DFT results

RPBE gives gadolinium orthoaluminate perovskite an elastic constant C33 of 334 GPa, an elastic constant C44 of 123 GPa and an elastic constant C66 of 138 GPa.
PBE+D3 predicts that scheelite-type barium tungsten oxide (space group No. 88) has an elastic constant C33 of 81.5 GPa, an elastic constant C44 of 27.3 GPa and an elastic constant C66 of 33.9 GPa.